First-principles data

Q: What does harmonic transition-state theory on r²SCAN+rVV10//rev-vdW-DF2 give for Ru(acac)3* + O* → Ru(acac)2* + CH3C(O)2CHC(CH3)O* on Ru(10-11) (acac: acetylacetonate) (remark: the same calculation in rev-vdW-DF2 missed its lab check on barriers; close to its periodic image, so may depend on the cell's size; the saddle is only one stage's, and another may be higher; the barrier may be far too high, as the path may not begin at the reactant's lowest pose; DFT didn't follow the whole path)?
A: The log10 of the forward rate constant in s⁻¹ (200 °C, per site at unit coverages) is -9.9, the log10 of the forward rate constant in s⁻¹ (300 °C, per site at unit coverages) is -5.8 and the log10 of the forward rate constant in s⁻¹ (400 °C, per site at unit coverages) is -2.9.

Q: What does harmonic transition-state theory on rev-vdW-DF2 give for the reaction Al(CH3CH(CH2)CH3)* → Al* + CH3CH(CH2)CH3* on Al/Cu-terminated η2-CuAl(001) (axes b < c < a) (remark: this method missed its lab check on barriers; the barrier may be too low, as DFT didn't follow the whole path)?
A: The log10 of the forward rate constant in s⁻¹ (200 °C) is 8.1, the log10 of the forward rate constant in s⁻¹ (300 °C) is 8.9, the log10 of the forward rate constant in s⁻¹ (400 °C) is 9.4 and the log10 of the backward rate constant in s⁻¹ (300 °C, per site at unit coverages) is 6.9.

Task: estimate the harmonic transition-state theory on optB88-vdW//rev-vdW-DF2 result for the elementary step TaI* → Ta* + I* on the Al-terminated Al3Ta(110) surface bearing 17.2 pre-adsorbed Al per nm² (surface cell area 1.4 nm²) (remark: the same calculation in rev-vdW-DF2 missed its lab check on clean surfaces' barriers; the surface itself rearranges; an adsorbed state may be short-lived; the barrier may be far too high, as the path may not begin at the reactant's lowest pose; only an estimate, as no saddle converged).
Answer: log10 of the forward rate constant in s⁻¹ (200 °C) 5.1, log10 of the forward rate constant in s⁻¹ (300 °C) 6.6 and log10 of the forward rate constant in s⁻¹ (400 °C) 7.6

Q: What does harmonic transition-state theory on r²SCAN+rVV10//rev-vdW-DF2 give for the reaction Mo(PhMe)2* → Mo(cyclo[C(CH2)CHCHCHCHCH])(PhMe)* + H* on Mo(110) precovered with 9.1 O per nm² (surface cell area 1.75 nm²) (remark: the same calculation in rev-vdW-DF2 missed its lab check on clean surfaces' barriers; includes a transfer of charge that depends on the cell, and is probably overstated; the barrier may be too high, as the path starts above the reactants' lowest state; the layer rearranges into a higher form than its reference, and a lower one may exist)?
A: The log10 of the forward rate constant in s⁻¹ (200 °C) is 1.7, the log10 of the forward rate constant in s⁻¹ (300 °C) is 3.6 and the log10 of the forward rate constant in s⁻¹ (400 °C) is 5.0.

Task: estimate the harmonic transition-state theory on RPBE//rev-vdW-DF2 result for the reaction Ir(C2H4)2(acac)* → Ir(C2H4)(acac)* + C2H4* on Ir(211) precovered with 5.5 H per nm² (1.82 nm² cell, acac: acetylacetonate) (remark: DFT didn't follow the whole path; may be too fast, as any rise to the separated fragments isn't counted; the reactant is unbound in this method, so this means little).
Answer: log10 of the forward rate constant in s⁻¹ (200 °C) 10.3, log10 of the forward rate constant in s⁻¹ (300 °C) 10.7 and log10 of the forward rate constant in s⁻¹ (400 °C) 11.0

Task: estimate the harmonic transition-state theory on optB88-vdW//rev-vdW-DF2 result for the reaction Hf(CpH)(NH2)* → Hf(CpH)* + NH2* on Hf/N-terminated HfN(100) (remark: the same calculation in rev-vdW-DF2 missed its lab check on barriers).
Answer: log10 of the forward rate constant in s⁻¹ (200 °C) -0.1, log10 of the forward rate constant in s⁻¹ (300 °C) 2.2, log10 of the forward rate constant in s⁻¹ (400 °C) 3.8 and log10 of the backward rate constant in s⁻¹ (300 °C, per site at unit coverages) 11.4

Q: What does harmonic transition-state theory on rev-vdW-DF2 give for Al(CH3)2Cl* → Al(CH3)Cl* + CH3* over IrAl(110) terminated by Al and Ir, F precoverage 9.8 nm⁻² (surface cell area 1.02 nm²) (remark: this method missed its lab check on clean surfaces' barriers; the surface itself rearranges; the layer rearranges into a higher form than its reference, and a lower one may exist; an adsorbed state may be short-lived; it may split as it lands; the layer has a lower arrangement that the search missed; the barrier may be too high, as the path starts above the reactants' lowest state; the saddle has no imaginary mode on a rigid slab; the search may have missed a lower arrangement of the layer; may include a further rebuilding of the surface; an earlier saddle may be higher; may be too fast, as any rise to the separated fragments isn't counted; further bonds break past the saddle)?
A: The log10 of the forward rate constant in s⁻¹ (200 °C) is 8.2, the log10 of the forward rate constant in s⁻¹ (300 °C) is 9.0 and the log10 of the forward rate constant in s⁻¹ (400 °C) is 9.6.

Task: estimate the harmonic transition-state theory on RPBE//rev-vdW-DF2 result for the reaction Ta((CH3)3CN)(HN(CH3)2)(N(CH3)2)N* → Ta((CH3)3CN)(N(CH3)2)N* + HN(CH3)2* on N-terminated ε-TaN(10-11).
Answer: log10 of the forward rate constant in s⁻¹ (200 °C) 11.9, log10 of the forward rate constant in s⁻¹ (300 °C) 12.5, log10 of the forward rate constant in s⁻¹ (400 °C) 13.0 and log10 of the backward rate constant in s⁻¹ (300 °C, per site at unit coverages) 6.0

Task: estimate the harmonic transition-state theory on optB88-vdW//rev-vdW-DF2 result for the ring-opening step cyclo[CCCHCHCH]* -> CCHCHCHC* on the Pt(111) surface (remark: the same calculation in rev-vdW-DF2 missed its lab check on barriers).
Answer: log10 of the forward rate constant in s⁻¹ (200 °C) 8.6, log10 of the forward rate constant in s⁻¹ (300 °C) 9.4, log10 of the forward rate constant in s⁻¹ (400 °C) 10.0 and log10 of the backward rate constant in s⁻¹ (300 °C) -2.3

Task: estimate the harmonic transition-state theory on optB88-vdW//rev-vdW-DF2 result for the reaction acac* → CH3CCHC(CH3)O* + O* on Al/Cu-terminated θ-CuAl2(101) (acac: acetylacetonate) (remark: the same calculation in rev-vdW-DF2 missed its lab check on barriers).
Answer: log10 of the forward rate constant in s⁻¹ (200 °C) 8.2, log10 of the forward rate constant in s⁻¹ (300 °C) 8.8 and log10 of the forward rate constant in s⁻¹ (400 °C) 9.1

Task: estimate the harmonic transition-state theory on optB88-vdW//rev-vdW-DF2 result for the reaction CHCHO* → C2H2* + O* on Rh(100) (remark: the same calculation in rev-vdW-DF2 missed its lab check on barriers).
Answer: log10 of the forward rate constant in s⁻¹ (200 °C) 1.4, log10 of the forward rate constant in s⁻¹ (300 °C) 3.4, log10 of the forward rate constant in s⁻¹ (400 °C) 4.9 and log10 of the backward rate constant in s⁻¹ (300 °C, per site at unit coverages) -0.5

Task: estimate the harmonic transition-state theory on RPBE//rev-vdW-DF2 result for the reaction Ni(tmeda)Cl* + AlH3Cl* → NiH(tmeda)Cl* + AlH2Cl* on Al-terminated NiAl(100) (tmeda: tetramethylethylenediamine).
Answer: log10 of the forward rate constant in s⁻¹ (200 °C, per site at unit coverages) 9.4, log10 of the forward rate constant in s⁻¹ (300 °C, per site at unit coverages) 10.0, log10 of the forward rate constant in s⁻¹ (400 °C, per site at unit coverages) 10.4 and log10 of the backward rate constant in s⁻¹ (300 °C, per site at unit coverages) 9.1

Q: What does harmonic transition-state theory on r²SCAN+rVV10//rev-vdW-DF2 give for cyclo[C(CH2CH3)(SiH3)CHCHCHCH]* dissociating to (EtCp)* + SiH3* on the nickel/silicon-terminated NiSi(010) surface (axes b < a < c) (remark: the same calculation in rev-vdW-DF2 missed its lab check on barriers)?
A: The log10 of the forward rate constant in s⁻¹ (200 °C) is -1.2, the log10 of the forward rate constant in s⁻¹ (300 °C) is 1.4, the log10 of the forward rate constant in s⁻¹ (400 °C) is 3.3 and the log10 of the reaction probability per collision from the gas (300 °C) is 0.0.

Q: What does harmonic transition-state theory on optB88-vdW//rev-vdW-DF2 give for the reaction CH3NH* → CH2NH* + H* on Al/Ru-terminated RuAl(110) (remark: the same calculation in rev-vdW-DF2 missed its lab check on barriers)?
A: The log10 of the forward rate constant in s⁻¹ (200 °C) is 8.2, the log10 of the forward rate constant in s⁻¹ (300 °C) is 9.0, the log10 of the forward rate constant in s⁻¹ (400 °C) is 9.5 and the log10 of the backward rate constant in s⁻¹ (300 °C, per site at unit coverages) is 5.3.

Task: estimate the harmonic transition-state theory on rev-vdW-DF2 result for the reaction SiI2N(CH3)2* → SiIN(CH3)2* + I* on Si/Ti-terminated C54-TiSi2(131) (axes a < b < c) (remark: this method missed its lab check on barriers; an adsorbate has partly split; no saddle was found on the path).
Answer: log10 of the forward rate constant in s⁻¹ (200 °C) 12.9, log10 of the forward rate constant in s⁻¹ (300 °C) 13.0 and log10 of the forward rate constant in s⁻¹ (400 °C) 13.0

Q: What does harmonic transition-state theory on RPBE//rev-vdW-DF2 give for the reaction Ni(Cp)* → Ni(cyclo[CCHCHCHCH])* + H* on Si-terminated NiSi2(111) precovered with 15.6 Ni per nm² (1.15 nm² cell)?
A: The log10 of the forward rate constant in s⁻¹ (200 °C) is 0.0, the log10 of the forward rate constant in s⁻¹ (300 °C) is 2.2, the log10 of the forward rate constant in s⁻¹ (400 °C) is 3.7 and the log10 of the backward rate constant in s⁻¹ (300 °C, per site at unit coverages) is 11.5.